Simulation summary

Task: estimate the r²SCAN+rVV10 result for GaSn6Te8 in R-3.
Answer: shear modulus 10 GPa and Young's modulus 26 GPa

Q: What does DFT (r2SCAN) give for Ba3Te4O11 in P-1, triclinic?
A: The shear modulus is 18 GPa and the Young's modulus is 45 GPa.